Simulation summary

KLiGa2Sb2 (space group P3m1) by LAK → theoretical difference between the direct and fundamental band gaps (LAK) 0.18 eV
YInTe2 (space group R-3m, #166) by LAK → theoretical difference between the direct and fundamental band gaps (LAK) 0.84 eV